Task: estimate the SCAN+rVV10 result for Zr2CuAsP in P3m1 (4 + 4 superlattice).
Answer: electronic density of states near the Fermi level (within about 0.4 eV) 0.438 states/eV per atom

Q: What does DFT-PBEsol give for NbMnNi2 in I4/mmm?
A: The electronic density of states near the Fermi level (within about 0.4 eV) is 0.817 states/eV per atom, the spin polarization around the Fermi energy is -16.66 % and the maximum local spin moment is 2.069 μB.

Task: estimate the WC result for tetragonal Zr2WGe2 in P4/mbm.
Answer: electronic density of states near the Fermi level (within about 0.4 eV) 0.367 states/eV per atom

Q: What does rSCAN give for cubic LaYAg2 in Fm-3m?
A: The electronic density of states near the Fermi level (within about 0.4 eV) is 0.842 states/eV per atom.

Task: estimate the MS-PBEl result for Nb3Si in Pmmn.
Answer: electronic density of states near the Fermi level (within about 0.4 eV) 0.732 states/eV per atom

Task: estimate the r²SCAN+D3(BJ) result for WS2 in R-3m.
Answer: electronic density of states near the Fermi level (within about 0.4 eV) 0.387 states/eV per atom

Q: What does vdW-DF3-opt1 give for tetragonal Zr4TaWAu2 in P4/mmm (1/1 superlattice)?
A: The electronic density of states near the Fermi level (within about 0.4 eV) is 0.923 states/eV per atom.

Task: estimate the mBEEF result for cubic Sc2IrCo in Fm-3m.
Answer: electronic density of states near the Fermi level (within about 0.4 eV) 0.391 states/eV per atom, spin polarization around the Fermi energy -2.69 % and maximum local spin moment 1.274 μB

Q: What does DFT-HSE06 give for Mo4C3 in R-3m?
A: The electronic density of states near the Fermi level (within about 0.4 eV) is 0.386 states/eV per atom.

Task: estimate the WC result for orthorhombic Fe2CoNi in Pmmm.
Answer: electronic density of states near the Fermi level (within about 0.4 eV) 1.295 states/eV per atom, spin polarization around the Fermi energy -13.78 % and maximum local spin moment 2.436 μB

Task: estimate the WC result for orthorhombic Mg4ZnSiAl4 in Pmmm (1/1 superlattice) (remark: doubtful).
Answer: electronic density of states near the Fermi level (within about 0.4 eV) 0.373 states/eV per atom

Task: estimate the optB88-vdW result for hexagonal Zr3Sn in P63/mmc.
Answer: electronic density of states near the Fermi level (within about 0.4 eV) 0.997 states/eV per atom

Task: estimate the DFT-HSE06 result for cubic Nb6AlSb in F4132 (2/2 superlattice).
Answer: electronic density of states near the Fermi level (within about 0.4 eV) 0.973 states/eV per atom

Task: estimate the DFT-r2SCAN result for rhombohedral HfTiC in R3m (1/1 superlattice).
Answer: electronic density of states near the Fermi level (within about 0.4 eV) 0.439 states/eV per atom

Task: estimate the HSE12+SOC result for trigonal Hf4AgHgN2 in P-3m1 (2/2 superlattice).
Answer: electronic density of states near the Fermi level (within about 0.4 eV) 0.285 states/eV per atom

Q: What does DFT-r2SCAN give for orthorhombic AgInTe2 in Pmn21?
A: The electronic density of states near the Fermi level (within about 0.4 eV) is 0.067 states/eV per atom.

Task: estimate the DFT-HSE06 result for monoclinic SrCaPd2Ga in P2 (2/2 superlattice).
Answer: electronic density of states near the Fermi level (within about 0.4 eV) 0.395 states/eV per atom

Task: estimate the DFT-HSE06 result for tetragonal Mn2AlIn in P4/mmm.
Answer: electronic density of states near the Fermi level (within about 0.4 eV) 0.361 states/eV per atom, spin polarization around the Fermi energy -47.12 % and maximum local spin moment 3.781 μB

Task: estimate the DFT-PBEsol result for trigonal CdHgSeS in P3m1 (3/3 superlattice) (remark: doubtful: the k-mesh, or the interpolation on it, may be too coarse).
Answer: electronic density of states near the Fermi level (within about 0.4 eV) 0.349 states/eV per atom

Q: What does PBEsol+SOC give for hexagonal Co4PtNi in P6/mmm?
A: The electronic density of states near the Fermi level (within about 0.4 eV) is 1.113 states/eV per atom, the maximum local spin moment is 1.723 μB and the largest orbital moment magnitude on any atom is 0.090 μB.

Q: What does DFT-PBEsol give for tetragonal MgTaPtAu in P4/mmm (2/2 superlattice)?
A: The electronic density of states near the Fermi level (within about 0.4 eV) is 0.542 states/eV per atom.

Q: What does DFT (LDA) give for monoclinic RuSiTe4 in P21/c (1/1 superlattice)?
A: The electronic density of states near the Fermi level (within about 0.4 eV) is 0.417 states/eV per atom.

Q: What does DFT-PBEsol give for monoclinic HfTiNb4 in C2/m (2/2 superlattice)?
A: The electronic density of states near the Fermi level (within about 0.4 eV) is 1.456 states/eV per atom.

Q: What does PBEsol+U give for tetragonal LaCo2BC in I4mm?
A: The electronic density of states near the Fermi level (within about 0.4 eV) is 0.431 states/eV per atom.